* Si(100)(2×1) with two H atoms per dimer (one on each Si), etch step (*Si)2SiBr2 + Br2(g) → (*Si)SiBr3 + *SiBr (Br2 breaking the Si-Si back bond; once the site has reacted with 1 HBr), simulation box with 1.18 nm² in-plane area: r2SCAN+rVV10 length of the shorter of the two Si-Br bonds formed, in the product 2.27 Å, equilibrium length of the longer new Si-Br bond in the product 2.31 Å
* loss of one H atom from adsorbed CCHCC to the Al/Ru-terminated RuAl(110) surface, leaving CCCC* and H*: harmonic transition-state theory on r2SCAN+rVV10//rev-vdW-DF2 (remark: the same calculation in rev-vdW-DF2 missed its lab check on barriers; the slab's lower magnetic state isn't used) log10 k_fwd (s⁻¹) at 200 °C 2.8, log10 k_fwd (s⁻¹) at 300 °C 4.6, log10 k_fwd (s⁻¹) at 400 °C 5.8, log10 of the site-normalized backward rate constant in s⁻¹ at unit coverages, 300 °C 4.2
* the aqueous equilibrium [Sc(H3SiO4)(H2O)5]²⁺ ⇌ [Sc(H3SiO4)(OH)(H2O)4]⁺ + H⁺, ligand, in any protonation state: silicate: ωB97M-V/SMD//B3LYP-D4 with 12 explicit outer waters (remark: this method missed its lab check; the method's mean absolute error on like measurements is 1.6 log units) pKa value at 25 °C 2.2, standard Gibbs free energy change for the reaction at 25 °C 12.6 kJ mol⁻¹
* rupture of the Si–N linkage of SiF3–NHSiH3 (a molecular model of silicon nitride) by H3PO4 and H3O⁺ acting together in water, 3 more waters included explicitly, 1 mol dm⁻³ etchant with its components already associated, proceeds associatively: r2SCAN-D4/SMD//B3LYP-D4 (remark: this method missed its lab check) Gibbs free energy of the reactant complex relative to the separated reactants at 25 °C 36.5 kJ mol⁻¹, free energy of intermediate 1 (adduct) at 25 °C with respect to the separated reactants 24.7 kJ mol⁻¹, Gibbs energy ΔG of transition state 2 (transfer of hydrogen) relative to the infinitely separated reactants at 25 °C 33.0 kJ mol⁻¹, G_rel of intermediate 2 (adduct, 25 °C, reference: reactants at infinite separation) -7.3 kJ mol⁻¹, relative Gibbs energy of TS3 at 25 °C (Si-O bond formation and H transfer, separated reactants = 0) 5.2 kJ mol⁻¹, Gibbs free energy of the third intermediate (adduct) relative to the separated reactants at 25 °C -30.2 kJ mol⁻¹
* CO-precovered Ru(0001) (9.8 CO per nm²) with adsorbed CH3CH2O, slab area 1.02 × 10⁻¹⁴ cm² per cell: rev-vdW-DF2 (remark: this method missed its lab check on clean surfaces) E_f [CH4(g)/H2O(g)/H2(g) reference] 0.75 eV, ΔE_ads relative to the clean surface (positive = weaker adsorption) 0.05 eV
* amorphous SiO2 with a free OH density of 1.4 nm⁻², etch step (*O)Si(OH)3 + H2O(g) + H2O(g) → *OH + H2O(g) + Si(OH)4(g) (H2O breaking the last Si-O back bond, with a second H2O as the proton's relay; once the site has reacted with 2 H2O), Si site, reactant r(Si-O) = 1.62, 1.63, 1.63, 1.64 Å, rupture of the 1.64 Å bond, A_cell = 1.45 nm²: HSE06-D3(BJ)//r2SCAN+rVV10 (remark: not checked against measurements; one patch of a glass that a learned potential made; one site of one small amorphous model; the surface is metastable, as it has a lower form) E(slab with both reactants co-adsorbed) − E(slab) − ΣE(isolated molecules) -2.25 eV, E(separated products) − E(separated reactants) 0.93 eV, reaction energy ΔE at the most favourable site found (isolated reactants to isolated products) 0.79 eV, final-state energy relative to the separated reactants (products still adsorbed) -0.74 eV, energy to remove the two co-adsorbed product molecules to the gas phase 1.67 eV
* an α-In2Se3-type monolayer of In2S2Se (S-In-Se-In-S from the bottom), relaxed from a polar start, fourfold metal below and sixfold above: HSE06 on r2SCAN+rVV10 geometries (remark: not checked against measurements; another form is lower than the polar one) theoretical energy band gap 1.58 eV
* a single In adatom at a close-packed step of Au(100): RPBE (remark: the same calculation in r2SCAN+rVV10 missed its lab check on barriers) E_a for hopping on the upper terrace 0.296 eV, barrier to adatom hopping along the ascending step edge, on the lower terrace side 0.210 eV, interlayer hopping barrier E_a, upper step edge → lower terrace 0.337 eV, Schwoebel barrier for hopping over the step edge (descent saddle less terrace saddle) 0.074 eV, push-out barrier for step descent, from the upper edge 0.356 eV, ΔE_ES for the exchange mechanism, E_TS(descent) − E_TS(terrace) 0.093 eV
* Hf2Si2O5N2 glass, reaction Hf-N + H2 → Hf-H + H-N of one molecule with one Hf-N bond, saddle-point configuration for scission of one 2.46 Å bond selected as typical, 5 O and 3 N on the attacked Hf, 1 Si and 3 Hf on the outgoing N, whose other bonds start at 94°, 94° and 127° to it: r2SCAN+rVV10 (remark: a learned potential made the glass; a higher saddle may lie on the way) Bader charge on the attacked Hf atom 2.45 e, net Bader charge on the departing N -1.79 e, atoms-in-molecules (AIM) net charge of the molecule's attacking hydrogen -0.41 e, QTAIM charge of the transferred H atom 0.32 e
* rutile titanium(IV) oxide, Pd-on-Ti substitution (PdTi), Q = -2, S = 1, pseudo-D2h symmetry: r2SCAN on HSE06 geometries total spin-up minus spin-down population of the O atoms 0.48 electrons, total spin-up minus spin-down population of the Pd atoms 1.24 electrons, total spin-up minus spin-down population of the Ti atoms 0.28 electrons
* cobalt disilicide (CoSi2) in Fm-3m, brittle cleavage along a (111) sheet of Hf solutes occupying Co lattice sites, fluorite-type structure, 2.05 Hf per nm² (1 per 4 primitive surface cells), charge-neutral cell, cleaved between atomic planes 1.53 Å apart, Si-terminated on both sides: RPBE on rescaled r2SCAN geometries (remark: not checked against measurements) change in rigid work of separation per Hf atom relative to the pure crystal -0.65 eV, maximum traction under rigid separation (estimated at the r2SCAN peak-traction opening) 24.0 GPa, relative change in peak traction compared with the pure crystal, estimated at the r2SCAN peak opening -4.6 %
* rock-salt lead monoselenide in Fm-3m, Ga-on-Pb substitution (GaPb): hybrid DFT (HSE06) (remark: spin-orbit coupling matters here, and is left out; this method missed its lab check) (+1/-1) charge transition level above the VBM 0.48 eV, (+1/-1) charge transition level below the CBM 0.24 eV
* Ni(CH2CHCH2)2 on Al-terminated Ni2Al3(10-11): detailed balance with unit sticking on RPBE//rev-vdW-DF2 (remark: the same calculation in rev-vdW-DF2 missed its lab check on binding energies; some starts fell apart, so it may be short-lived) log10(k_d/s⁻¹) for desorption at 200 °C -5.4, log10(k_d/s⁻¹) for desorption at 300 °C -1.6, log10(k_d/s⁻¹) for desorption at 400 °C 1.1
* 3C-carborundum, pair made of an interstitial H atom and a Si vacancy defect (H_{i}–Vac_{Si}), global-minimum configuration found for each charge state: hybrid DFT (HSE06) (remark: the spin is unsure; not checked against measurements) hydrostatic strain-induced shift in formation energy for charge state q = 0 at ΔV/V = -1.5% 83 meV, hydrostatic strain-induced shift in formation energy for charge state q = 0 at ΔV/V = +1.5% -93 meV, strain-induced change in formation energy of the defect in charge state 0, most favourable orientation, (001) biaxial strain of -2% 75 meV, strain-induced change in formation energy of the defect in charge state 0, most favourable orientation, (001) biaxial strain of +2% -228 meV, strain-induced shift in formation energy for the lowest-energy defect orientation, uniaxial stress along [110], -1% strain, q = 0 19 meV, strain-induced shift in formation energy for the lowest-energy defect orientation, uniaxial stress along [110], +1% strain, q = 0 -56 meV
* bare W(110), C atom (bonded to 3 H and Al) of intact adsorbed AlMe2(OiPr), coverage 0.88 per nm²: r2SCAN ΔSCF on r2SCAN+rVV10 geometries (remark: its lab check passed, but had no case like this; at best metastable, as a reacted form is lower) C 1s core-level binding energy relative to E_F (calibrated against one experimental peak) 283.35 eV
* solid BaF2 in Fm-3m, etch reaction BaF2(s) + CO(g) → BaF2(CO)(g): r2SCAN+rVV10 energy change of the overall reaction per etched atom 3.78 eV
* pristine (001) facet of C54-type TiSi2, surface Si atom (bonded to 2 Si and 4 Ti, and to Se of the adsorbate; level with the adsorbate-free surface's top heavy atom) beside reacted H2Se (split into HSe (on Si and Ti) and H (on Si and Ti)), adsorption density 0.64 nm⁻²: r2SCAN+rVV10 (remark: the thin slab distorts; the surface is metastable, as it has a lower form; other products may be lower) minimum Si–Si bond length 2.54 Å, largest bonded Si–Si distance 2.55 Å, shortest Si-Ti bond distance 2.61 Å, longest Si–Ti bond length 2.95 Å, r(Si_surf–Se_ads) 2.52 Å
* gas-phase silylation MoH2Cp2 + SiHCl3 → MoH(SiCl3)Cp2 + H2: ωB97X-D3(BJ) ΔS_r(T = 298 K, P = 1 bar) -57.6 J/(mol K), ZPE contribution to the enthalpy of reaction -12.2 kJ mol⁻¹
* α-Al2O3 in R-3c, Ag on Al's site, charge 0, spin 1, about C3 symmetry, nucleus: O with 4 Al at 1.85 to 1.97 Å, 4.73 Å from the atom with the most spin, mean of 3 alike: r2SCAN on HSE06 geometries oxygen-17 quadrupole coupling constant (QCC) 2.36 MHz, net unpaired spin inside the atomic Voronoi polyhedron 0.013 electrons
* Mo(110), with half a layer of O in threefold hollows (2×1), N atom (in C9H24N3Zr; bonded to 2 C and Zr, and to 2 Mo of the surface) of reacted Zr(NEtMe)4 (split into C9H24N3Zr (on Mo and O) and C3H8N (on Mo)), coverage 0.55 per nm²: r2SCAN ΔSCF on r2SCAN+rVV10 geometries (remark: not checked against measurements; other products may be lower) core-level N 1s binding-energy shift (relative to N bonded to 2 C and Zr in gaseous Zr(NEtMe)4, after adding the adsorbate-free surface's work function) 0.94 eV, initial-state part of the N 1s shift (relative to N bonded to 2 C and Zr in gaseous Zr(NEtMe)4, after adding the adsorbate-free surface's work function) 3.13 eV, final-state (screening) part of the N 1s shift (relative to N bonded to 2 C and Zr in gaseous Zr(NEtMe)4, after adding the adsorbate-free surface's work function) -2.19 eV
* amorphous oxide with a metal composition of In:Ga:Zn = 3:1:2, Ga atom (bonded to 4 O; to 5 O without the defect; 2.28 Å from the defect) at an O vacancy (charge +2; the missing O was bonded to 1 In, 2 Ga and 1 Zn; nearest metals Zn at 2.2 Å, Ga at 2.3 Å, Ga at 2.4 Å, In at 2.5 Å and Zn at 3.4 Å): LAK on r2SCAN geometries (remark: such values missed their lab check; a learned potential made the glass) C_Q(⁷¹Ga) 14.2 MHz
* amorphous oxide with a metal composition of In:Ga:Zn = 2:1:2, O atom (bonded to 2 In and 1 Zn; to 3 In and 1 Zn without the defect; 3.02 Å from the defect) at interstitial H (charge +1; as a hydroxyl; nearest metals Zn at 2.5 Å, Zn at 2.5 Å, Ga at 2.5 Å, In at 2.7 Å and In at 3.2 Å): HSE06 on r2SCAN geometries (remark: such values missed their lab check; a learned potential made the glass) ¹⁷O C_Q 5.49 MHz
* adsorbate-free rutile-type SnO2(110), ordered monolayer of the alcohol C18H38O (R-OH → RO* + H*, R = octadecyl, H* on a surface anion), coverage 4.66 molecules nm⁻², 2 per surface cell: rev-vdW-DF2 (remark: sensitive to the slab's thickness; protons moved, so the layer isn't quite the equation's product) number of gauche torsions along the tails, N_g 1 per cell, mean number of surface anchoring bonds 1 per molecule, average O–Sn bond length (molecule–surface) 2.17 Å
* an O vacancy near the interface of amorphous Al2O3 on ZnO(11-20), 5.6 Å into the ZnO from interface 2, at a site bonded to 4 Zn: hybrid DFT (HSE06) (remark: one site in one model) total spin magnetic moment (q = +1) 1 Bohr magnetons, d(Zn–Zn), shortest across the vacancy in the +1 charge state 3.35 Å, largest Hirshfeld atomic magnetic moment, on Zn, in charge state +1 0.17 Bohr magnetons
* amorphous oxide of In and Ga in the atomic ratio 2:1, O atom (bonded to 4 In; 3.76 Å from the defect) at an O vacancy (charge 0; the missing O was bonded to 2 In and 1 Ga; nearest metals In at 1.7 Å, In at 1.9 Å, Ga at 2.0 Å, In at 3.6 Å and In at 3.8 Å): DFT (r2SCAN) (remark: not checked against measurements; a learned potential made the glass; with the core hole its sign may differ) initial-state contribution to the O 1s binding energy shift from the average over O atoms in the defect-free film 0.10 eV, initial-state O 1s core-level binding energy shift relative to the same atom in the defect-free structure -0.03 eV
* zinc-blende ZnS(110) at 1 ML H2S (one per top Zn), a third of it split into SH and H, N atom (in NH4, which has no bond to the surface; bonded to 4 H; donating 3 H bonds to S) of reacted NH3 (turned into NH4 (with H from the slab, with no bond to the surface)), adsorption density 0.82 nm⁻²: r2SCAN on r2SCAN+rVV10 geometries (remark: the surface is metastable, as it has a lower form; other products may be lower) initial-state Bader charge of N (no core hole) -1.27 e, final-state partial charge on N from Bader analysis, including the charge of the core hole -1.32 e, Bader electrons gained by the adsorbate upon core-hole creation (overestimates the charge transfer) 0.35
* monoclinic gallium sesquioxide, pair made of a Mg-on-Ga substitution and a Hf-on-Ga substitution (MgGa–HfGa), global-minimum configuration found for each charge state: DD-r2SCAN (remark: not checked against measurements) relaxation volume of the defect with charge +1, electron chemical potential at the VBM 12.0 Å^3, charge-state +1 relaxation volume, Fermi level pinned to the conduction band edge 19.2 Å^3
* a-HfO2/ML-WSe2, W atom (bonded to 5 Se at 2.50 to 2.52 Å; 2.6 Å from the defect's centre; 3.1 Å into the monolayer WSe2 from the other interface) at a Se vacancy (charge -1; spin moment 1 μB; 1.6 Å into the monolayer WSe2 from the interface) in a stack: r2SCAN ΔSCF on HSE06+D3(BJ) geometries (remark: atoms' shifts narrowly missed their lab check; one small model of the interface; the mean of any spin-split line) W 4f binding-energy shift relative to the defect-free monolayer WSe2 mean line -0.73 eV
* amorphous In-Ga-Zn oxide (In:Ga:Zn = 2:1:3), O atom (bonded to 2 Ga and 1 Zn; 3.76 Å from the defect) at an O vacancy (charge 0; the missing O was bonded to 2 In and 2 Zn; nearest metals In at 1.6 Å, Zn at 1.8 Å, In at 2.3 Å, Zn at 2.5 Å and Zn at 3.4 Å): LAK on r2SCAN geometries (remark: such values missed their lab check; a learned potential made the glass) ¹⁷O C_Q -3.79 MHz
* subsurface interstitial O under the stepped Ir(211) surface, the most weakly bound atom of an adsorbed layer of 15.1 O atoms/nm² (11 per cell), with the others left on the surface, most stable site 2.15 to 4.3 Å deep: rev-vdW-DF2 largest shift in a host atom's position caused by all oxygen atoms in the cell 0.74 Å, lattice distortion energy of the host per cell, induced by all O atoms together 5.04 eV
* an extra Ir atom in organosilicate glass (SiCOH) with one methyl group to each Si, charge +1, Fermi level at mid-gap, mean over cells' lowest sites: r2SCAN+rVV10 on r2SCAN geometries (remark: not checked against measurements; the glass is a bond-switching model) E_sol vs. bulk Ir 4.60 eV, solution energy with a gas-phase Ir atom as reference -2.97 eV
* free-standing wurtzite (P6_3mc) AlN(10-10) slab with 6 cation layers, 3×2 cell, bare, 1 La_Al per 92 Å² cell, dopants in the second cation layer: one-shot HSE06 on r2SCAN+rVV10 orbitals and geometries (remark: not checked against measurements; the k-mesh can miss a band edge) IE (dopant-side face) 5.77 eV, IP (far surface) 6.44 eV, electron affinity E_ea of the film face nearer the dopant atoms 2.41 eV, electron affinity χ on the far side of the film 3.09 eV, theoretical energy band gap (counting any surface states) 3.35 eV